Calculated properties

Within DFT-r2SCAN, orthorhombic BaUO4 (barium uranate) (Pbcm, orthorhombic) is found to have a 2p-projected electron count per O site in the occupied bands of 4.7 and a centroid of the occupied O 2p PDOS (E_VBM = 0) of -1.97 eV.

hexagonal LaCu2Sn (P63/mmc, hexagonal) was studied in DFT-r2SCAN, where its 5s-projected electron count per Sn site in the occupied bands equals 1.4, its centroid of the occupied Sn 5s PDOS (E_F = 0) equals -7.64 eV, its 5p-projected electron count per Sn site in the occupied bands equals 3.3 and its centroid of the occupied Sn 5p PDOS (E_F = 0) equals -2.49 eV.

monoclinic La6Rh2N (P21/c, monoclinic) was studied in DFT-r2SCAN, where its 2p-projected electron count per N site in the occupied bands equals 3.9 and its centroid of the occupied N 2p PDOS (E_F = 0) equals -3.20 eV.

monoclinic BiTeO4 (Cc, monoclinic) was studied in DFT-r2SCAN, where its 5p-projected electron count per Te site in the occupied bands equals 1.6, its centroid of the occupied Te 5p PDOS (E_VBM = 0) equals -4.80 eV, its 2p-projected electron count per O site in the occupied bands equals 5.0 and its centroid of the occupied O 2p PDOS (E_VBM = 0) equals -2.59 eV.

triclinic C38H34Br2P2Pd (P-1, triclinic) was studied in r2SCAN+rVV10, where its 4d-projected electron count per Pd site in the occupied bands equals 9.1, its centroid of the occupied Pd 4d PDOS (E_VBM = 0) equals -1.80 eV, its 2p-projected electron count per C site in the occupied bands equals 3.1, its 3p-projected electron count per P site in the occupied bands equals 2.8, its 1s-projected electron count per H site in the occupied bands equals 0.7 and its centroid of the occupied H 1s PDOS (E_VBM = 0) equals -5.60 eV.

triclinic C13H12CrO5 (P-1, triclinic) was studied in r2SCAN+rVV10, where its 3d-projected electron count per Cr site in the occupied bands equals 5.3, its centroid of the occupied Cr 3d PDOS (E_VBM = 0) equals -1.32 eV, its 1s-projected electron count per H site in the occupied bands equals 0.7, its centroid of the occupied H 1s PDOS (E_VBM = 0) equals -6.21 eV, its 2p-projected electron count per C site in the occupied bands equals 2.7 and its centroid of the occupied C 2p PDOS (E_VBM = 0) equals -5.72 eV.

PuIr2Si2 (P4/nmm) was studied in DFT-r2SCAN, where its 3p-projected electron count per Si site in the occupied bands equals 2.6 and its centroid of the occupied Si 3p PDOS (E_F = 0) equals -4.24 eV.

Within r2SCAN+rVV10, hexagonal LaHICl (P63mc, hexagonal) is found to have a 5d-projected electron count per La site in the occupied bands of 1.8, a 4f-projected electron count per La site in the occupied bands of 0.2, a centroid of the occupied La 4f PDOS (E_VBM = 0) of -1.16 eV, a 1s-projected electron count per H site in the occupied bands of 1.1, a centroid of the occupied H 1s PDOS (E_VBM = 0) of -1.47 eV and a 5p-projected electron count per I site in the occupied bands of 5.2.

Within DFT-r2SCAN, hexagonal Mn7B3 (P63mc, hexagonal) is found to have a 3d-projected electron count per Mn site in the occupied bands of 5.7, a centroid of the occupied Mn 3d PDOS (E_F = 0) of -2.62 eV, a 2p-projected electron count per B site in the occupied bands of 2.9 and a centroid of the occupied B 2p PDOS (E_F = 0) of -3.84 eV.

Within DFT-r2SCAN, orthorhombic LiBa2Ag4Al5 (Amm2, orthorhombic) is found to have a 5p-projected electron count per Ba site in the occupied bands of 6.0, a centroid of the occupied Ba 5p PDOS (E_F = 0) of -13.93 eV, a 4d-projected electron count per Ag site in the occupied bands of 9.8, a centroid of the occupied Ag 4d PDOS (E_F = 0) of -5.39 eV, a 3p-projected electron count per Al site in the occupied bands of 2.7 and a centroid of the occupied Al 3p PDOS (E_F = 0) of -2.77 eV.

Within r2SCAN+U+rVV10, monoclinic RbCoIrCl6 (C2, monoclinic) is found to have a 3p-projected electron count per Cl site in the occupied bands of 5.5 and a centroid of the occupied Cl 3p PDOS (E_VBM = 0) of -3.22 eV.

Within r2SCAN+U, tetragonal CrHfTiO6 (P42nm, tetragonal) is found to have a 2p-projected electron count per O site in the occupied bands of 4.9 and a centroid of the occupied O 2p PDOS (E_VBM = 0) of -2.97 eV.

monoclinic Hg3O(AsO4) (P21/c, monoclinic) was studied in DFT-r2SCAN, where its 2p-projected electron count per O site in the occupied bands equals 5.1 and its centroid of the occupied O 2p PDOS (E_VBM = 0) equals -2.83 eV.

Within DFT-r2SCAN, CaZn2Si2O7·H2O (Aea2) is found to have a 2p-projected electron count per O site in the occupied bands of 5.2 and a centroid of the occupied O 2p PDOS (E_VBM = 0) of -2.73 eV.

Within DFT-r2SCAN, orthorhombic ordered Mg1.5Zn0.5Pt (Pnma, orthorhombic) is found to have a 5d-projected electron count per Pt site in the occupied bands of 9.5, a centroid of the occupied Pt 5d PDOS (E_F = 0) of -3.34 eV, a 3d-projected electron count per Zn site in the occupied bands of 10 and a centroid of the occupied Zn 3d PDOS (E_F = 0) of -7.45 eV.

triclinic CrP4O12 (P-1, triclinic) was studied in r2SCAN+U, where its 3d-projected electron count per Cr site in the occupied bands equals 4.0, its centroid of the occupied Cr 3d PDOS (E_VBM = 0) equals -2.78 eV, its 3p-projected electron count per P site in the occupied bands equals 1.1, its centroid of the occupied P 3p PDOS (E_VBM = 0) equals -6.36 eV, its 2p-projected electron count per O site in the occupied bands equals 4.9 and its centroid of the occupied O 2p PDOS (E_VBM = 0) equals -3.80 eV.